crystal & space group & functional & result \\
\hline
rhombohedral Pt2CuGa3 & No. 167 & r2SCAN meta-GGA & electric field gradient Vzz at Cu -9.54 ×10²¹ V/m²; asymmetry parameter η of the Cu EFG tensor 0.00; magnitude of the Cu quadrupole coupling constant 50.7 MHz; highest nuclear quadrupole resonance frequency of copper 25.4 MHz; electric field gradient Vzz at Ga 7.48 ×10²¹ V/m²; asymmetry parameter η of the Ga EFG tensor 0.04 \\
triclinic Ag2AlTeSe4 & No. 1 & r²SCAN+rVV10 & elastic constant C44 22.9 GPa; elastic constant C55 14.5 GPa; elastic constant C66 12.2 GPa; elastic constant C14 6.7 GPa; elastic constant C15 5.6 GPa; elastic constant C16 8.4 GPa \\